| crystal | system | method | remark | result |
|---|---|---|---|---|
| hydrolysis of the Ge–Sn bond in the GeSn cluster model GeF<sub>3</sub>-SnH<sub>3</sub> by H2O in aqueous solution | associative mechanism in pure water, 3 extra explicit H2O, alternative to the lowest-energy path found | ωB97M-V/C-PCM//B3LYP-D4 | this method missed its lab check | maximum Gibbs energy rise from the reactants or any minimum to a later transition state at 25 °C 184.9 kJ mol⁻¹ |
| fluorinated (001)-oriented m-HfO<sub>2</sub> slab with 7.6 bridge-bonded F atoms per nm² | F atom (bonded to Hf of the surface) of reacted HF (split into F (on Hf) and H (on O)), θ = 0.95 nm⁻² | HSE06 ΔSCF on r2SCAN+rVV10 geometries | its lab check passed, but had no case like this; one of several forms of this termination; the surface is metastable, as it has a lower form; other products may be lower | BE(F 1s) relative to E<sub>vac</sub> of the surface prior to adsorption (single-line experimental calibration) 689.81 eV |